Computed values

Compound  Symmetry  Case  Method  Remark  Result
yttrium tungsten carbide (YWC2)  Pnma  (102)-oriented surface  DFT (r2SCAN)  -  surface energy per unit area 1.92 J/m²
Li5SbO5  C2/m  -  hybrid DFT (HSE06)  -  calculated energy band gap 4.96 eV
HfFe3Co8Ga4 intermetallic  R-3m  (11-20)-oriented surface  DFT (r2SCAN)  -  E_vac − EF 4.56 eV
Li6Sn2O7  P-1  (001) surface  DFT (r2SCAN)  -  valence band maximum below the vacuum level 5.35 eV
bismuth tantalum sulfide (Bi2Ta3S6)  P6_3/mcm  -  DFT (r2SCAN)  -  rigidity modulus 28 GPa; modulus of elasticity in tension 75 GPa
Mg2InSbO6  R3  -  DFT (r2SCAN)  -  K0 167 GPa
Rb12Au5Bi intermetallic  Immm  -  DFT (r2SCAN)  the magnetic order is undecided  net spin moment 0.06 μB/atom
elpasolite K2NaYF6  -  -  hybrid DFT (HSE06)  -  calculated energy band gap 8.58 eV
CaAu3Si  P4/nmm  -  DFT (r2SCAN)  -  calculated density 10.74 g/cm³; energy above the convex hull of competing phases 5 meV per atom; atomisation energy per atom 3.96 eV atom⁻¹; total density of states (TDOS) at EF 0.41 per eV per atom
zirconium tantalum nitride (ZrTa3N6)  P2_1/m  -  DFT (r2SCAN)  -  volume 10.2 Å³ per atom
Sr3CoNbO7  Aea2  (010) surface  DFT (r2SCAN)  -  surface energy per unit area 0.95 J/m²
Mn3N  P6322  (11-21) surface  DFT (r2SCAN)  -  surface energy per unit area 1.58 J/m²
CdZn3S4  P-43m  -  G0W0 from r2SCAN  -  calculated direct–fundamental quasiparticle gap difference (G₀W₀, electron–hole interaction neglected) 0.00 eV
thorium silicide (ThSi)  Fm-3m  -  DFT (r2SCAN)  -  net spin moment 0.00 μB/atom
Ti6AuGa5 intermetallic  Immm  (123)-oriented surface  DFT (r2SCAN)  -  surface energy per unit area 1.62 J/m²
MnNiAl2  P4/mmm  (103) surface  DFT (r2SCAN)  -  E_vac − EF 4.41 eV
Ag2SiS3  Cmc2_1  -  DFT (r2SCAN)  -  net spin moment 0.00 μB/atom
ordered Ba0.5Sr0.5S  P4/mmm  -  hybrid DFT (HSE06)  -  net spin moment 0.00 μB/atom
CoTeO3  Pnma  -  DFT (r2SCAN)  -  largest site-resolved magnetic moment 2.54 μB; volume magnetization μ0M 0.00 T; energy change from FM to the most stable non-FM ordering -17 meV per magnetic atom
scandium titanium silicide (Sc2Ti3Si4)  Pnma  (101)-oriented surface  DFT (r2SCAN)  -  E_vac − EF 3.86 eV
strontium cadmium chloride (SrCd2Cl6)  P-31m  -  hybrid DFT (HSE06)  -  calculated lowest direct bandgap 5.52 eV
barium chromium oxide (Ba5Cr5O14)  P-3m1  -  r2SCAN+U  -  net spin moment 0.00 μB/atom
barium cerium manganese oxide (Ba2CeMnO5)  Cmc2_1  -  r2SCAN+U  -  volume 16.6 Å³ per atom
lithium hafnium selenide (Li2HfSe3)  C2/m  (021)-oriented surface  r2SCAN+rVV10  -  surface energy per unit area 0.57 J/m²